CCSD(T)//ωB97X-D3(BJ) gives the vapor-phase conversion of PtCl₂(CO) into PtHCl₂I(CO) via HI oxidative addition (remark: the same calculation in ωB97M-V missed its lab check on activation energies; the saddle lies below the product; its basis overbinds saddles with such heavy atoms, so the barrier is probably too low) an activation enthalpy at 298 K (from separated reactants, singlet path) of -48.2 kJ/mol.
r2SCAN-D4//PBE0-D3(BJ) predicts that the gas-phase reaction SiH2Br2 + H2O → SiHBr2(OH) + H2 (remark: not checked against measurements; the barrier from the reactants' complex may be much higher) has an activation enthalpy at 298 K (one step, from separated reactants) of 118.2 kJ/mol.
ωB97M-V//PBE0-D3(BJ) gives the gas-phase reaction AlH2(NEt2) → AlH3 + EtN=CHMe (remark: not checked against measurements; the saddle lies below the separated products) an activation enthalpy at 298 K (one step) of 137.3 kJ/mol, a Gibbs energy of activation at 298 K and 1 bar (one step) of 138 kJ/mol, a Gibbs energy of activation at 500 K and 1 bar (one step) of 138 kJ/mol and a Gibbs energy of activation at 700 K and 1 bar (one step) of 138 kJ/mol.
r2SCAN-D4//PBE0-D3(BJ) gives the gas-phase reaction cyclo[C(CH3)(SiCl3)CHCHCHCH] → cyclo[C(CH2)CHCHCHCH] + SiHCl3 (remark: the same calculation in ωB97M-V missed its lab check on main-group barriers) an activation enthalpy at 298 K (one step) of 311.0 kJ/mol.
PBE0-D3(BJ)//ωB97X-D3(BJ) predicts that the gas-phase formation of IrCl(CO)₃ and SiH₂ClCH₂CHCH₂ from Ir(CH₂CHCH₂)(CO)₃ and SiH₂Cl₂ via ligand exchange (remark: not checked against measurements; part of the path wasn't followed, so the barrier may be higher) has an activation enthalpy at 298 K (from separated reactants, singlet path) of 105.0 kJ/mol.
CCSD(T)//ωB97X-D3(BJ) gives the gas-phase formation of MoOClF₃ and SiH₂ClF from MoOF₄ and SiH₂Cl₂ via ligand exchange (remark: not checked against measurements; its basis overbinds saddles with such heavy atoms, so the barrier is probably too low) an activation enthalpy at 298 K (from separated reactants, singlet path) of 44.6 kJ/mol.
ωB97M-V//ωB97X-D3(BJ) gives the addition reaction MoO₂Cl₂ + SiH₄ → MoO(SiH₃)(OH)Cl₂ in the gas phase (remark: not checked against measurements) an activation enthalpy at 298 K (from separated reactants, singlet path) of 176.0 kJ/mol.
ωB97M-V//PBE0-D3(BJ) gives the gas-phase reaction InH3 + HF → InH2F + H2 (remark: not checked against measurements; the barrier from the reactants' complex may be much higher) an activation enthalpy at 298 K (one step, from separated reactants) of 11.9 kJ/mol, a Gibbs energy of activation at 298 K and 1 bar (one step, from separated reactants) of 48 kJ/mol, a Gibbs energy of activation at 500 K and 1 bar (one step, from separated reactants) of 73 kJ/mol and a Gibbs energy of activation at 700 K and 1 bar (one step, from separated reactants) of 98 kJ/mol.
r2SCAN-D4//PBE0-D3(BJ) predicts that the gas-phase reaction SnCl4 + HF → SnFCl3 + HCl (remark: not checked against measurements; the barrier from the reactants' complex may be much higher) has an activation enthalpy at 298 K (one step, from separated reactants) of 38.9 kJ/mol.
PBE0-D3(BJ)//ωB97X-D3(BJ) gives the gas-phase proton-transfer reaction Ga(C₂H₅)₃ + HCl → Ga(C₂H₅)₂Cl + C₂H₆ (remark: the same calculation in ωB97M-V missed its lab check on activation energies) an activation enthalpy at 298 K (from separated reactants, singlet path) of -4.5 kJ/mol.
CCSD(T)//PBE0-D3(BJ) gives the gas-phase reaction SiH3N(CH3)2 → SiHN(CH3)2 + H2 (remark: the same calculation in ωB97M-V missed its lab check on main-group barriers) an activation enthalpy at 298 K (one step) of 256.2 kJ/mol.
r2SCAN-D4//ωB97X-D3(BJ) gives the vapor-phase conversion of RhCl(CO) into RhH(NH₂)Cl(CO) via NH₃ oxidative addition (remark: the same calculation in ωB97M-V missed its lab check on activation energies) an activation enthalpy at 298 K (from separated reactants, triplet path) of 81.8 kJ/mol.
r2SCAN-D4//PBE0-D3(BJ) predicts that the gas-phase reaction TiCp2Cl2 + NH3 → TiCpCl2(NH2) + CpH (remark: not checked against measurements; the barrier from the reactants' complex may be much higher) has an activation enthalpy at 298 K (one step, from separated reactants) of 87.6 kJ/mol.
r2SCAN-D4//PBE0-D3(BJ) predicts that the gas-phase reaction Co(EtCp)2 → Co + [CH3][CH2][C]1[CH][CH][CH]([CH]2[CH][CH][CH][C]2[CH2][CH3])[CH]1 (remark: the same calculation in ωB97M-V missed its lab check on main-group barriers; the saddle lies below the separated products; a ground state's spin is unsure; a bond opens before this saddle, over an unknown barrier; the products need a change of spin) has an activation enthalpy at 298 K (one step) of 268.4 kJ/mol.
ωB97M-V//ωB97X-D3(BJ) predicts that the homogeneous gas-phase silylation step SnCl₄ + SiH₂Cl₂ → Sn(SiHCl₂)Cl₃ + HCl (remark: not checked against measurements) has an activation enthalpy at 298 K (from separated reactants, singlet path) of 219.8 kJ/mol.
PW6B95-D3(BJ)//ωB97X-D3(BJ) gives the gas-phase proton-transfer reaction SiH₂Cl₂ + CH₃CH(CH₃)OH → SiH₂ClOCH(CH₃)₂ + HCl (remark: the same calculation in ωB97M-V missed its lab check on activation energies) an activation enthalpy at 298 K (from separated reactants, singlet path) of 26.1 kJ/mol.
CCSD(T)//PBE0-D3(BJ) gives the gas-phase reaction InCl2(NEt2) → InCl2(NHEt) + C2H4 (remark: not checked against measurements) an activation enthalpy at 298 K (one step) of 264.5 kJ/mol.
PBE0-D3(BJ)//ωB97X-D3(BJ) predicts that gas-phase protolytic ligand exchange between Rh(CH₂CHCH₂)₃ and (CH₃)₂NNH₂ forming Rh(CH₃N(CH₃)NH)(CH₂CHCH₂)₂ and CH₃CHCH₂ (remark: the same calculation in ωB97M-V missed its lab check on activation energies) has an activation enthalpy at 298 K (from separated reactants, singlet path) of 58.9 kJ/mol.
optB88-vdW//PBE0-D3(BJ) predicts that the gas-phase reaction Al(N(CH3)2)2Cp → Al(CH3NCH2)Cp + HN(CH3)2 (remark: the same calculation in ωB97M-V missed its lab check on main-group barriers; the saddle lies below the separated products) has an activation enthalpy at 298 K (one step) of 196.8 kJ/mol.
ωB97M-V//PBE0-D3(BJ) predicts that the gas-phase reaction SiCl3(OiPr) → SiHCl3 + Me2CO (remark: not checked against measurements) has an activation enthalpy at 298 K (one step) of 287.0 kJ/mol, a Gibbs energy of activation at 298 K and 1 bar (one step) of 289 kJ/mol, a Gibbs energy of activation at 500 K and 1 bar (one step) of 290 kJ/mol and a Gibbs energy of activation at 700 K and 1 bar (one step) of 291 kJ/mol.
PBE0-D3(BJ) predicts that the gas-phase reaction GaMe2(iPr) → GaHMe2 + propene (remark: the same calculation in ωB97M-V missed its lab check) has an activation enthalpy at 298 K (one step) of 140.0 kJ/mol and an activation entropy at 298 K and 1 bar (one step) of -24 J/(mol K).
CCSD(T)//ωB97X-D3(BJ) predicts that the gas-phase proton-transfer reaction SnCl₄ + CH₃OH → Sn(CH₃O)Cl₃ + HCl (remark: the same calculation in ωB97M-V missed its lab check on activation energies; its basis overbinds saddles with such heavy atoms, so the barrier is probably too low) has an activation enthalpy at 298 K (from separated reactants, singlet path) of 45.6 kJ/mol.
CCSD(T)//PBE0-D3(BJ) predicts that the gas-phase reaction Ta(NtBu)H(NEt2)2 → Ta(NtBu)(NEt2) + HNEt2 (remark: not checked against measurements; the saddle lies below the separated products) has an activation enthalpy at 298 K (one step) of 233.4 kJ/mol.
PBE0-D3(BJ) gives the gas-phase reaction Zn(OEt)2 + H2O → Zn(OH)(OEt) + EtOH (remark: not checked against measurements; the saddle lies below the separated products; the reactants first form a complex; the barrier from the reactants' complex may be much higher) an activation enthalpy at 298 K (one step, from separated reactants) of -27.7 kJ/mol and an activation entropy at 298 K and 1 bar (one step, from separated reactants) of -155 J/(mol K).